Computed values

Q: What does DFT (PBEsol) give for the (100) surface of CaMnNiP2 (I-4m2) (5.7 Å film)?
A: The average nearest-neighbor distance is 2.345 Å, the film thickness (nucleus to nucleus) is 3.994 Å and the shortest interatomic contact is 2.138 Å.

Task: estimate the DFT (r2SCAN) result for the Rh4Ni5(100) surface (I4/mmm) (3.9-Å-thick slab).
Answer: average nearest-neighbor distance 2.449 Å, film thickness (nucleus to nucleus) 2.486 Å and shortest interatomic contact 2.279 Å

Task: estimate the DFT (r2SCAN) result for the Ti2Mo2Ru(110) surface (I4/mmm) (8.7-Å-thick slab).
Answer: average nearest-neighbor distance 2.572 Å, film thickness (nucleus to nucleus) 6.501 Å and shortest interatomic contact 2.534 Å

Task: estimate the DFT (r2SCAN) result for the Nb4AlC2P(11-20) surface (P-6m2) (4.8-Å-thick slab).
Answer: average nearest-neighbor distance 2.234 Å, film thickness (nucleus to nucleus) 3.856 Å and shortest interatomic contact 2.068 Å

Task: estimate the hybrid DFT (HSE06) result for the (110) surface of Sr3CaS4 (P4/mmm) (8.8 Å film).
Answer: average nearest-neighbor distance 2.907 Å, film thickness (nucleus to nucleus) 6.038 Å and shortest interatomic contact 2.772 Å

Q: What does DFT (r2SCAN) give for the (100) surface of Y2Sb (P4/nmm) (8.8 Å film)?
A: The average nearest-neighbor distance is 3.129 Å, the film thickness (nucleus to nucleus) is 7.318 Å and the shortest interatomic contact is 3.082 Å.

Task: estimate the hybrid DFT (HSE06) result for the K2NiF4-type potassium tetrafluorozincate(100) surface (10.2-Å-thick slab).
Answer: average nearest-neighbor distance 2.195 Å, film thickness (nucleus to nucleus) 8.344 Å and shortest interatomic contact 1.967 Å

Q: What does DFT (r2SCAN) give for the Ti3MoCu2(110) surface (P4/mmm) (8.9-Å-thick slab)?
A: The average nearest-neighbor distance is 2.560 Å, the film thickness (nucleus to nucleus) is 6.676 Å and the shortest interatomic contact is 2.517 Å.

Task: estimate the DFT (r2SCAN) result for the TaV2Ge6(001) surface (C222) (19.8-Å-thick slab).
Answer: average nearest-neighbor distance 2.582 Å, film thickness (nucleus to nucleus) 18.11 Å and shortest interatomic contact 2.514 Å

Task: estimate the DFT (r2SCAN) result for the (10-10) surface of MgScGa (P63/mmc) (4.1 Å film).
Answer: average nearest-neighbor distance 2.820 Å, film thickness (nucleus to nucleus) 3.039 Å and shortest interatomic contact 2.761 Å

Task: estimate the DFT (r2SCAN) result for the Mg3WN3(001) surface (Cmcm) (6.6-Å-thick slab).
Answer: average nearest-neighbor distance 1.980 Å, film thickness (nucleus to nucleus) 4.670 Å and shortest interatomic contact 1.824 Å

Task: estimate the DFT (r2SCAN) result for the Y8Al(110) surface (I4/mmm) (14.8-Å-thick slab).
Answer: average nearest-neighbor distance 3.339 Å, film thickness (nucleus to nucleus) 12.29 Å and shortest interatomic contact 3.272 Å